Calculated properties

When a nearest-neighbor Zn(Ga)–S(N) pair in GaN (charge 0, Cs symmetry, local vibrational mode: the 2nd highest of 3, in a phonon gap) is calculated with RPBE at r2SCAN's lattice (remark: its lab check passed, but had no case like this), the harmonic wavenumber is 409 cm-1.

When an O atom (neighbours Ga at 1.79 Å (which has 4 O), In at 2.13 Å (5 O), In at 2.17 Å (4 O); 2.68 Å from the defect) at an O vacancy (charge 0; the missing O was bonded to 1 In, 2 Ga and 1 Zn; nearest metals Ga at 1.5 Å, In at 1.9 Å, Zn at 2.0 Å, Ga at 2.4 Å and In at 3.2 Å) in a-InGaZnO (In:Ga:Zn = 2:1:3) (broadened by 1 eV, energy scale aligned to the experimental peak of ZnO) is calculated with LAK with a full core hole on r2SCAN geometries (remark: not checked against measurements; a learned potential made the glass), the peak cross-section of the O K-edge absorption (1st of 4 peaks) is 1.00 Mb, the peak cross-section of the O K-edge absorption (2nd of 4 peaks) is 0.60 Mb, the peak cross-section of the O K-edge absorption (3rd of 4 peaks) is 0.80 Mb and the peak cross-section of the O K-edge absorption (4th of 4 peaks) is 0.49 Mb.

We ran r2SCAN on Ni segregated to the coincidence interface between Mo(110) and body-centered cubic Ta(110) (one solute atom per 0.63 nm², with Ta strained 1.1% and 1.1% to fit a 9:8 surface-cell match at 19.5° rotation) (remark: this method missed its lab check; an idealized interface, with no sites tried inside the Ta; an atom of the conductor has entered the other material) and found that its Rice-Wang change in the work of separation per solute atom (negative if embrittling) (solute on the Mo fracture surface) is -0.37 eV and its change in the work of separation per area (solute on the Mo fracture surface) is -0.09 J/m².

When an O atom (bonded to 3 Ga; 2.86 Å from the defect) at an O vacancy (charge 0; the missing O was bonded to 3 Ga; nearest metals Ga at 1.7 Å, Ga at 1.7 Å, Ga at 2.1 Å, Ga at 3.1 Å and Ga at 3.2 Å) in am-Ga2O3 is calculated with r2SCAN (remark: such values missed their lab check; a learned potential made the glass), the quadrupole coupling C_Q of ¹⁷O is 5.67 MHz and the field-gradient asymmetry η is 0.27.

We ran r2SCAN+rVV10//rev-vdW-DF2 on Ta(CH3)3Cl2* dissociation to Ta(CH3)2Cl2* and CH3* on the Si-terminated TaSi2(10-12) surface at a precoverage of 7.9 Cl nm⁻² (1.53 nm² surface supercell) (remark: the same calculation in rev-vdW-DF2 missed its lab check on clean surfaces' barriers; the surface itself rearranges; counts from the reactant's rearranged layer; the top may be too high, as its layer is in a higher form than the reactant's; may include a further rebuilding of the surface; DFT didn't follow the whole path) and found that its energy of the transition state relative to the gas-phase reactant is 0.58 eV.

When the band of the antisymmetric Hf-O stretch of O bonded to two Hf (one mode per cell) at the reacting site before the step (O)2HfCl2* + H2O → (O)2HfCl(OH)* + HCl (earlier: HfCl4 binds at O-H and loses Cl as HCl, then the grafted group loses Cl as HCl to another O-H) on HfO2(-111) (monoclinic, hydroxylated, terminal OH 2.3/nm², bridging OH 2.3/nm²) (1.3 nm² supercell) is calculated with r2SCAN+rVV10 (remark: not checked against measurements), the infrared intensity (per cell, field normal to the surface) is 130 km/mol.

We ran transition-state theory on rev-vdW-DF2//r2SCAN+rVV10 on the etch step (*NH)(*O)SiF2 + HCl(g) → (*O)SiClF2···*NH2 (HCl adding across the Si-N back bond; once the site has reacted with 1 HF) on amorphous Si2N2O terminated with 1.7 NH2, 3.4 OH and 3.4 NH groups per nm² (site: Si, initial bonds (Å): F 1.58, F 1.60, O 1.62, N 1.68, cell area (nm²): 1.18) (remark: r2SCAN+rVV10 missed its lab check on barriers; a higher saddle may lie on the way; a proton is already shared or passed in the adsorbed state; its edge-sharing tetrahedra may be unusually reactive; one patch of a glass that a learned potential made; one site of one small amorphous model; other bonds change too; the saddle covers only a later part of the step; the surface is metastable, as it has a lower form) and found that its log10 of the rate constant of crossing the barrier in s⁻¹ (from the adsorbed state, 25 °C) is -0.5, its log10 of the rate constant of crossing the barrier in s⁻¹ (from the adsorbed state, 250 °C) is 5.1 and its log10 of the rate constant of crossing the barrier in s⁻¹ (from the adsorbed state, 600 °C) is 8.1.

When AlAs (space group F-43m) (shear plane (001), shear direction [100], remaining stresses zero) is calculated with r2SCAN, the true shear stress (at 21% shear strain) is 11.7 GPa, the true shear stress (at 24.5% shear strain) is 13.0 GPa, the true shear stress (at 28% shear strain) is 14.0 GPa, the true shear stress (at 31.5% shear strain) is 14.7 GPa, the true shear stress (at 35% shear strain) is 14.6 GPa and the true shear stress (at 38.5% shear strain) is 2.55 GPa.

We ran HSE06 ΔSCF on r2SCAN+rVV10 geometries on a C atom (in C9H24HfN3; bonded to 3 H and N; one of 3 alike) of the adsorbed product of the step Hf(NEtMe)4 → Hf(NEtMe)3* + NEtMe* on bare α-quartz SiO2(0001), closed by siloxane bridges (coverage 0.70 per nm²) (remark: its lab check passed, but had no case like this; the product may have lower forms) and found that its core-level C 1s binding energy (from the vacuum level of the adsorbate-free surface, calibrated to one measured line) is 291.14 eV.

When interstitial O near the interface of SiO2 on Si0.75Ge0.25(001) strained to Si (1.9 Å into the amorphous SiO2 from interface 1, bonded to 1 Ge + 2 Si at charge +1, bonded to 2 Si at charge -2, Fermi level at the VBM of Si0.75Ge0.25, against O2 molecules) is calculated with HISS (remark: one site in one model; not converged with the cell's size; not checked against measurements), the formation energy (charge -2) is -0.51 eV.

When a nearest-neighbor Mg(Si)–C(Si) pair in beta-Si3N4 (charge -1, spin 1/2, about C1 symmetry, nucleus: Mg with 4 N at 1.94 to 2.02 Å, part of the defect, 3.24 Å from the atom with the most spin) is calculated with PBEsol on HSE06 geometries (remark: the isotropic part lacks core polarization), the isotropic ²⁵Mg hyperfine coupling a is 1.28 MHz and the axial ²⁵Mg hyperfine coupling b (A∥ = a + 2b) is -0.11 MHz.

When the recoil ejection of SiH2 from the surface of surface obtained by adding 5.1 HBr units per nm² to clean Si(100) with p(2×2) dimer buckling (single trajectory, recoil energy 6.18 eV, whole SiH2 group kicked along the outward surface normal, 2 Si–Si bonds to the surface, group's Si atom 2.05 Å below the topmost atom, 1.18 nm² cell, 0 K) is calculated with r2SCAN molecular dynamics, the force pulling the SiH2 back (at 8.63 fs) is 3.14 eV/Å, the force pulling the SiH2 back (at 18.73 fs) is 3.67 eV/Å, the force pulling the SiH2 back (at 31.42 fs) is 3.17 eV/Å, the force pulling the SiH2 back (at 48.87 fs) is 1.08 eV/Å, the force pulling the SiH2 back (at 75.27 fs) is 0.15 eV/Å and the force pulling the SiH2 back (at 106.07 fs) is 0.16 eV/Å.

We ran HSE06 on W(Al) in AlN (charge -1, spin 2, about Cs symmetry, nucleus: N with 3 Al at 1.84 to 1.85 Å and 1 W at 2.03 Å, 2.03 Å from the atom with the most spin) (remark: sensitive to the k-mesh) and found that its principal ¹⁴N hyperfine value (smallest in size) is 0.30 MHz, its principal ¹⁴N hyperfine value (middle in size) is 2.12 MHz, its principal ¹⁴N hyperfine value (largest in size) is -2.28 MHz and its core-polarization part of the isotropic ¹⁴N hyperfine coupling is -0.97 MHz.

When Tc(Sn) in cassiterite (SnO2) (charge +2, spin 1/2, about D2h symmetry, nucleus: Sn with 6 O at 2.04 to 2.17 Å, 3.76 Å from the atom with the most spin, mean of 4 alike) is calculated with HSE06 (remark: the isotropic part lacks core polarization), the principal ¹¹⁹Sn hyperfine value (smallest in size) is -51.1 MHz, the principal ¹¹⁹Sn hyperfine value (middle in size) is -51.9 MHz and the principal ¹¹⁹Sn hyperfine value (largest in size) is -64.9 MHz.

We ran B2GP-PLYP-D3(BJ)//ωB97X-D3(BJ) on the gas-phase dissociative electron attachment e⁻ + ScCp2H → ScCp2 + H⁻ (remark: not checked against measurements) and found that its thermochemical threshold energy at 0 K is 2.41 eV.

When the surface reaction cyclo[CH2CH2CH2CH2CH2CH]* -> cyclo[CH2CH2CH2CH2CHCH]* + H* on the (131) face of C54 TiSi2, Si/Ti-terminated, in the a < b < c setting is calculated with r2SCAN+rVV10//rev-vdW-DF2 (remark: the same calculation in rev-vdW-DF2 missed its lab check), the activation barrier from the adsorbed reactant is 0.93 eV.

We ran optB88-vdW//rev-vdW-DF2 on the reaction (Cp)* → cyclo[CCHCHCHCH]* + H* on Si-terminated MnP-type RhSi(011) (axes b < a < c) precovered with 12.6 Si per nm² (1.58 nm² surface supercell) (remark: the same calculation in rev-vdW-DF2 missed its lab check on clean surfaces' barriers; the surface itself rearranges; the barrier may be too high, as the path starts above the reactants' lowest state; the search may have missed a lower arrangement of the layer) and found that its activation barrier from the adsorbed reactant is 1.24 eV and its reverse activation barrier from the separately adsorbed products is 1.44 eV.

When Al on Si's site next to Al on Si's site in HfSiO4 (space group I41/amd) (in its lowest form at each charge) is calculated with r2SCAN (remark: the pair may not be bound; not checked against measurements), the lowest principal value of the elastic dipole (positive if it expands the crystal) (charge -2, Fermi level at the valence band top) is 12.4 eV, the middle principal value of the elastic dipole (positive if it expands the crystal) (charge -2, Fermi level at the valence band top) is 12.5 eV and the highest principal value of the elastic dipole (positive if it expands the crystal) (charge -2, Fermi level at the valence band top) is 27.0 eV.

When N(i) in cubic In2O3 (charge +2, spin 1/2, about C1 symmetry, nucleus: In with 6 O at 2.10 to 2.27 Å, 2.85 Å from the atom with the most spin) is calculated with HSE06 (remark: the isotropic part lacks core polarization), the principal ¹¹⁵In hyperfine value (smallest in size) is 61.9 MHz, the principal ¹¹⁵In hyperfine value (middle in size) is 62.9 MHz and the principal ¹¹⁵In hyperfine value (largest in size) is 70.3 MHz.

We ran HISS on a vacant Si site near the interface of SiO2 on 4H-SiC(1-100) (1.0 Å into the 4H-SiC from interface 1, at a site bonded to 3 C + 1 O, Fermi level at the VBM of 4H-SiC, against Si) (remark: one site in one model; the defect moves or rebonds away from this site; includes a wider rearrangement of the stack; not checked against measurements) and found that its formation energy (charge +2) is 3.19 eV, its formation energy (charge +1) is 4.25 eV, its formation energy (charge 0) is 6.28 eV and its formation energy (charge -1) is 8.82 eV.

When interstitial Si near the interface of Si4O5N2 on Si(001) (0.3 Å into the amorphous Si4O5N2 from interface 1, bonded to 1 N + 3 Si at charge +2, bonded to 1 O + 2 Si at charge -2) is calculated with r2SCAN (remark: one site in one model; one charge is only metastable; includes a wider rearrangement of the stack; the defect moves or rebonds away from this site; a charge may be bound only by the small cell; the same calculation in HSE06 missed its lab check), the transition level above valence band of Si (-1/-2) is 1.38 eV.

When B atoms randomly occupying interstitial sites in Co (space group P63/mmc) (defect-to-lattice-site ratio 12.0:100, initial spin moments aligned parallel, no thermal displacements, directional average, majority and minority spin channels as parallel resistors) is calculated with r2SCAN + Kubo-Greenwood on PBEsol geometries (remark: not checked against measurements; spin mixing could raise it; functionals differ widely on it; from only two cells; many defects may have changed form on relaxing; a cell changed shape, which a film might not allow; this functional tends to overestimate metals' moments), the residual resistivity is 60.4 μΩ cm and the residual resistivity per defect concentration is 5.0 μΩ cm per % of sites.

We ran r2SCAN on an H atom (neighbours In at 1.88 Å (which has 5 O), Ga at 2.08 Å (3 O), In at 2.32 Å (3 O); nearest O at 2.72 and 2.74 Å) at an O vacancy holding one H (charge 0; as H on metal; the missing O was bonded to 2 In and 1 Ga; nearest metals In at 2.0 Å, In at 2.1 Å, Ga at 2.2 Å, Ga at 3.4 Å and In at 3.5 Å) in amorphous InGaZnO4 (cooled at 270 K/ps) (remark: a learned potential made the glass; the structure isn't a minimum in HSE06; this form is never the stable one in HSE06) and found that its net s spin on the atom (in its PAW sphere) is 0.047 electrons.

When a single interstitial Rh atom in a-La2Si2O7 (defect charge -1, EF at mid-gap, mean over cells (lowest-energy site in each)) is calculated with r2SCAN+rVV10 on r2SCAN geometries (remark: not checked against measurements; a learned potential made the glass), the solution energy (against bulk Rh) is 3.03 eV and the solution energy (against a free Rh atom) is -2.76 eV.

When Al0.75Sc0.25N, layered hexagonal, buckling suppressed by constraint, cation-site dopants Zn (4.17%) and Zr (4.17%) (zero stress, one Al32Sc12Zr2Zn2N48 special quasirandom structure (SQS)) is calculated with LDA (remark: not checked against measurements), the lattice constant a is 3.399 Å and the lattice constant c is 4.250 Å.

We ran a mean-field microkinetic model on optB88-vdW//rev-vdW-DF2 (worse than guessing on published processes) on the Ru(acac)2(CO)2/Si2H6 thermal ALD process for Ru on Ru(10-11) (doses: 10 Pa for 2 s then 100 Pa for 10 s, with 5 s purges, acac: acetylacetonate) (remark: this model missed its lab check; the precursor already loosens a ligand as it lands; the model has no sink for the precursor's carbon, so any that stays limits growth; no growth of Ru, with solid SiC favoured; that may be false, as this functional puts deposition too far uphill) and found that its net Ru growth per cycle (200 °C) is 0.00 atoms/nm², its net Ru growth per cycle (300 °C) is 0.00 atoms/nm² and its net Ru growth per cycle (400 °C) is 0.00 atoms/nm².

When the gas-phase ligand exchange MoO2(acac)2 + SiH2I2 → MoO2(acac)I + SiH2IOC(CH3)(CHC(CH3)(O)) (acac: acetylacetonate) is calculated with transition-state theory with Eckart tunneling on r2SCAN-D4//ωB97X-D3(BJ) (remark: not checked against measurements; a far lower saddle may exist), the log10 of the rate constant in cm³ molecule⁻¹ s⁻¹ (100 °C, high-pressure limit) is -21.6, the log10 of the rate constant in cm³ molecule⁻¹ s⁻¹ (200 °C, high-pressure limit) is -20.6, the log10 of the rate constant in cm³ molecule⁻¹ s⁻¹ (300 °C, high-pressure limit) is -19.9 and the log10 of the rate constant in cm³ molecule⁻¹ s⁻¹ (400 °C, high-pressure limit) is -19.4.

We ran ωB97M-V/SMD//B3LYP-D4 on acidic Si–O hydrolysis (cluster: SiF3-OSi(OH)3, model for: SiO2, etchant: aq. H3O⁺) (4 extra explicit H2O, [etchant] = 1 M, associative pathway) (remark: this method missed its lab check; in ωB97M-V/SMD it lies below a neighboring minimum, so is no barrier from that side; probably too high, as the hydronium must stay beside the bond) and found that its Gibbs energy of the second transition state relative to the separated reactants (H transfer, 25 °C) is 35.8 kJ/mol.

When an O atom (bonded to 3 In and 1 Zn; 3.22 Å from the defect) at an O vacancy holding one H (charge -1; as H on metal; the missing O was bonded to 2 In and 2 Zn; nearest metals Zn at 1.8 Å, In at 1.9 Å, In at 1.9 Å, Zn at 2.5 Å and Zn at 3.1 Å) in a-InGaZnO (In:Ga:Zn = 5:1:6) is calculated with LAK on r2SCAN geometries (remark: such values missed their lab check; a learned potential made the glass; the structure isn't a minimum in HSE06; metals trap two of the electrons, and in HSE06 such forms are almost never as stable as charge +1), the quadrupole coupling C_Q of ¹⁷O is 2.37 MHz.

When fluorine interstitial (F_i) in a-In-Ga-Zn-O with In:Ga:Zn = 1:3:2 (total charge -1, fluoride configuration, F bonded 1.97 Å from one Ga and 2.20 Å from another) is calculated with r2SCAN (remark: a learned potential made the glass), the highest harmonic wavenumber of the defect's atoms, with the host held is 330 cm-1 and the Bader charge of that F is -0.81 e.

We ran r2SCAN on silicon diffusion via vacancies in HfC (space group Fm-3m) (C-substitutional, in a pair with V_C, rich limits at Δμi = 0 or zero vacancy formation energy, whichever is reached first, without other compounds) (remark: this method missed its lab check; diffusion in real samples may be far faster) and found that its activation energy of diffusion with equilibrium vacancies (Hf-rich) is 3.01 eV and its activation energy of diffusion with equilibrium vacancies (C-rich) is 4.46 eV.

We ran TASK on r2SCAN geometries on MgZnO2 (Pmc2₁) containing 6.6×10²⁰ cm⁻³ Nb dopants on Mg sites (Nb occupancy of 3.12% of the Mg sites) (ordered alloy, periodic dopants in charge state q = 0, undoped lattice parameters from r2SCAN, w/o SOC) (remark: not checked against measurements) and found that its Fermi level above the conduction band edge (undoped host with as many electrons in jellium) is 0.691 eV.